Computed values

triclinic ReSeTe (P-1, No. 2), 2D sheet, 2 monolayers; rVV10; hole conductivity effective mass (directional harmonic mean): 1.048 m_e
PtAgO2 (C2/m), (010) surface, 7.7 Å film; GGA-PBEsol; specific surface energy: 1.7 J/m²